Calculated properties

We ran MACE-MPA-0 (machine-learned potential) on orthorhombic Pb7Sn [Pmm2] and found that its Voigt–Reuss–Hill shear modulus is 3.05 GPa and its isotropic Young's modulus in the Voigt–Reuss–Hill (VRH) scheme is 8.81 GPa.